Simulation summary

| Crystal | Symmetry | System | Method | Substitutional energy [eV] |
|---|---|---|---|---|
| In3SbTe6 | P21/m | Se substituting for Te (site 1 of 6), 1 in 24 | rVV10 | -0.3 |